| formula | symmetry | functional | E_form [eV atom⁻¹] |
|---|---|---|---|
| LaPS | Pnma | HSE06 hybrid DFT | -1.9 |
| Mn9Fe4Ga11 | Cmmm | r2SCAN meta-GGA | -0.1 |
| Ag2HgGeTeSe3 | Cm | r2SCAN meta-GGA | -0.2 |
| CsVI3 | P6_3/mmc | r2SCAN+rVV10 | -1.3 |